Calculated properties

| Compound | System | Theory | Remark | Reaction energy ΔE of the surface conversion [eV] |
|---|---|---|---|---|
| clean β-Ga₂O₃(010) | reaction Ga* + TiCl4(g) → [1 Ti in Ga's place, with 1 Cl adsorbed]* + GaCl3(g) at a top Ga atom (originally bonded to 3 O), A = 1.37 nm² per surface cell | HSE06-D3(BJ)//r2SCAN+rVV10 | not checked against measurements; the surface is metastable, as it has a lower form | -2.27 |
| pristine monoclinic HfO₂(1̄11) | reaction Hf* + 2 Ga(CH3)3(g) → [2 Ga in Hf's place, with 2 CH3 adsorbed]* + Hf(CH3)4(g) at a top Hf atom (originally bonded to 6 O), A = 1.31 nm² per surface cell | HSE06-D3(BJ)//r2SCAN+rVV10 | not checked against measurements | 3.07 |